Calculated properties

gas-phase electron–RuH$_2$F$_2$ collision process yielding the RuHF$_2$⁺ fragment ion, a neutral H atom and 2 free electrons
functional: r2SCAN-D4//ωB97X-D3(BJ)
remark: not checked against measurements
0 K thermochemical threshold energy: 12.84 eV

electron-induced dipolar dissociation of gaseous RuFCl2 into F⁻ and RuCl2⁺
functional: CCSD(T)//ωB97X-D3(BJ)
remark: not checked against measurements
0 K thermochemical threshold energy: 9.70 eV

gas-phase dissociative ionization e⁻ + InCl2(NMe3) → InCl(NMe3)⁺ + Cl + 2 e⁻
functional: r2SCAN-D4//ωB97X-D3(BJ)
remark: not checked against measurements
0 K thermochemical threshold energy: 10.20 eV

process SiHFCl(g) + e⁻ → SiHCl(g) + F⁺(g) + 2e⁻
functional: ωB97M-V//ωB97X-D3(BJ)
remark: not checked against measurements
0 K thermochemical threshold energy: 22.40 eV

the gas-phase dissociative electron attachment e⁻ + WCl4(NH2) → WCl4⁻ + NH2
functional: B2GP-PLYP-D3(BJ)//ωB97X-D3(BJ)
remark: not checked against measurements
0 K thermochemical threshold energy: 1.13 eV

ionizing electron–SnCl$_2$(OH) collision in the gas phase that yields the SnCl$_2$ cation, a neutral OH fragment and 2 free electrons
functional: PBE0-D3(BJ)//ωB97X-D3(BJ)
remark: not checked against measurements
0 K thermochemical threshold energy: 11.67 eV

gas-phase ion-pair formation e⁻ + GeCl(OMe) → Ge(OMe)⁺ + Cl⁻ + e⁻
functional: PBE0-D3(BJ)//ωB97X-D3(BJ)
remark: not checked against measurements
0 K thermochemical threshold energy: 7.31 eV

the gas-phase dissociative ionization e⁻ + WCp(NO) → W(NO) + Cp⁺ + 2 e⁻
functional: B2GP-PLYP-D3(BJ)//ωB97X-D3(BJ)
remark: not checked against measurements; a ground state's spin is unsure
0 K thermochemical threshold energy: 12.75 eV

CHF2OCF2 + F⁻ channel of DEA to gaseous CF3OCHF2, parent molecule: difluoromethyl trifluoromethyl ether
functional: ωB97M-V//ωB97X-D3(BJ)
remark: not checked against measurements
0 K thermochemical threshold energy: 2.15 eV

the gas-phase dissociative electron attachment e⁻ + MoH(CO)3 → Mo(CO)3⁻ + H
functional: r2SCAN-D4//ωB97X-D3(BJ)
remark: not checked against measurements
0 K thermochemical threshold energy: 0.36 eV

gas-phase dissociative ionization e⁻ + RuCpEt → RuEt + Cp⁺ + 2 e⁻
functional: B2GP-PLYP-D3(BJ)//ωB97X-D3(BJ)
remark: not checked against measurements; a species has a lower, rearranged form
0 K thermochemical threshold energy: 12.72 eV

reaction C$_2$H$_4$(g) + e⁻ → CH$_2$⁺(g) + CH$_2$(g) + 2e⁻, parent molecule: ethylene
functional: B2GP-PLYP-D3(BJ)//ωB97X-D3(BJ)
remark: this method's mean absolute error is over its lab check's limit
0 K thermochemical threshold energy: 17.58 eV

the gas-phase dissociative electron attachment e⁻ + InCpMe → InCp⁻ (rearranged) + CH3
functional: r2SCAN-D4//ωB97X-D3(BJ)
remark: not checked against measurements
0 K thermochemical threshold energy: 0.29 eV

process TaCl$_4$(OH)(g) + e⁻ → TaCl$_3$(OH)(g) + Cl⁺(g) + 2e⁻
functional: ωB97M-V//ωB97X-D3(BJ)
remark: not checked against measurements
0 K thermochemical threshold energy: 16.73 eV

Cl-loss channel forming POCl$_2$⁻ in DEA to gaseous POCl$_3$
functional: r2SCAN-D4//ωB97X-D3(BJ)
remark: not checked against measurements
0 K thermochemical threshold energy: 0.10 eV

C⁺ + Cl⁻ ion-pair channel in gas-phase electron–CCl collisions
functional: CCSD(T)//ωB97X-D3(BJ)
remark: not checked against measurements
0 K thermochemical threshold energy: 11.75 eV

the gas-phase dissociative ionization e⁻ + Zr(OtBu)2 → Zr(OtBu)⁺ + OtBu + 2 e⁻
functional: ωB97M-V//ωB97X-D3(BJ)
remark: not checked against measurements; spin-contaminated
0 K thermochemical threshold energy: 10.86 eV

the gas-phase dissociative ionization e⁻ + ZrEt → Zr⁺ + C2H5 + 2 e⁻
functional: CCSD(T)//ωB97X-D3(BJ)
remark: not checked against measurements; a ground state's spin is unsure; an atom's spin-orbit lowering may be too small
0 K thermochemical threshold energy: 9.01 eV

gas-phase electron–InFI$_2$ collision process yielding the InFI⁺ fragment ion, a neutral I atom and 2 free electrons
functional: B2GP-PLYP-D3(BJ)//ωB97X-D3(BJ)
remark: not checked against measurements
0 K thermochemical threshold energy: 10.60 eV

gas-phase ion-pair formation e⁻ + SnMeCl3 → SnCl3⁻ + CH3⁺ + e⁻
functional: CCSD(T)//ωB97X-D3(BJ)
remark: not checked against measurements
0 K thermochemical threshold energy: 8.64 eV

electron-induced dipolar dissociation of gaseous GaHI into H⁻ and GaI⁺
functional: B2GP-PLYP-D3(BJ)//ωB97X-D3(BJ)
remark: not checked against measurements
0 K thermochemical threshold energy: 9.49 eV

electron-induced dipolar dissociation of gaseous VOCl$_3$ into Cl⁻ and VOCl$_2$⁺
functional: CCSD(T)//ωB97X-D3(BJ)
remark: not checked against measurements; some of this molecule's thresholds have a large triples correction
0 K thermochemical threshold energy: 9.62 eV

electron-induced dipolar dissociation of gaseous Si(O)H(OH) into O⁻ and SiH(OH)⁺
functional: B2GP-PLYP-D3(BJ)//ωB97X-D3(BJ)
remark: not checked against measurements
0 K thermochemical threshold energy: 13.53 eV

loss of H⁻ from SnH$_3$(NiPr$_2$) on gas-phase electron attachment to leave neutral SnH$_2$(NiPr$_2$)
functional: B2GP-PLYP-D3(BJ)//ωB97X-D3(BJ)
remark: not checked against measurements
0 K thermochemical threshold energy: 2.38 eV

gas-phase dissociative ionization e⁻ + SH(OiPr) → S(OiPr)⁺ + H + 2 e⁻
functional: r2SCAN-D4//ωB97X-D3(BJ)
remark: not checked against measurements
0 K thermochemical threshold energy: 11.35 eV

the gas-phase dissociative electron attachment e⁻ + SiH(OEt) → SiH⁻ + OEt
functional: PBE0-D3(BJ)//ωB97X-D3(BJ)
remark: not checked against measurements; a structure keeps a stray imaginary mode
0 K thermochemical threshold energy: 3.06 eV

gas-phase dissociative electron attachment e⁻ + Cu(acac)(PH3) → Cu(acac)⁻ + PH3, acac: acetylacetonato
functional: ωB97M-V//ωB97X-D3(BJ)
remark: not checked against measurements
0 K thermochemical threshold energy: 1.00 eV

loss of O⁻ from MoOS$_2$ on gas-phase electron attachment to leave neutral MoS$_2$
functional: CCSD(T)//ωB97X-D3(BJ)
remark: not checked against measurements; some of this molecule's thresholds have a large triples correction
0 K thermochemical threshold energy: 4.59 eV

gas-phase electron–HfF$_4$(PH$_3$) collision process yielding the HfF$_3$(PH$_3$)⁺ fragment ion, a neutral F atom and 2 free electrons
functional: PBE0-D3(BJ)//ωB97X-D3(BJ)
remark: not checked against measurements
0 K thermochemical threshold energy: 12.85 eV

electron-induced dipolar dissociation of gaseous CH$_3$I into H⁻ and CH$_2$I⁺
functional: r2SCAN-D4//ωB97X-D3(BJ)
remark: not checked against measurements
0 K thermochemical threshold energy: 11.92 eV

loss of H⁻ from PHCl on gas-phase electron attachment to leave neutral PCl
functional: PBE0-D3(BJ)//ωB97X-D3(BJ)
remark: not checked against measurements
0 K thermochemical threshold energy: 2.38 eV

electron-induced dipolar dissociation of gaseous AsHF into H⁻ and AsF⁺
functional: PBE0-D3(BJ)//ωB97X-D3(BJ)
remark: not checked against measurements
0 K thermochemical threshold energy: 11.54 eV